Computed values

HfO2 in the polar orthorhombic Pca2_1 structure with Y replacing 6.25% and Sc replacing 6.25% of the cations, charge-balanced by vacancies on 3.12% of the O sites, fully relaxed, one Hf28Y2Sc2O62 SQS, uniform switching through the tetragonal P4_2/nmc structure by HSE06 on r2SCAN+rVV10 geometries → computed bandgap (at the transition state) 5.71 eV
surface-bound MoO2(HBr)(NH2) on (001)-oriented, Mo/N-terminated beta-phase Mo2N by r2SCAN+rVV10//rev-vdW-DF2 (remark: the same calculation in rev-vdW-DF2 missed its lab check; some starts fell apart, so it may be short-lived) → E_f [Mo(s)/HBr(g)/NH3(g)/H2O(g)/H2(g) references] -3.73 eV
4H-silicon carbide, hydrogen interstitial defect complexed with the carbon vacancy (H_i–V_C), 4H polytype, charge 0, spin 1/2, on the quasi-cubic site of C, about Cs symmetry, nucleus: Si with 1 H at 1.56 Å and 3 C at 1.86 to 1.88 Å, 3.26 Å from the atom with the most spin by HSE (remark: the isotropic part lacks core polarization) → isotropic hyperfine constant a(²⁹Si) -158 MHz, ²⁹Si dipolar hyperfine coupling T (A∥ = a_iso + 2T) -22.5 MHz
I atom transfer from adsorbed SiH3I to the Si-terminated NbSi2(10-12) surface, leaving SiH3* by r2SCAN+rVV10//rev-vdW-DF2 (remark: not checked against measurements) → reaction energy E_rxn, non-interacting separate adsorbates -1.55 eV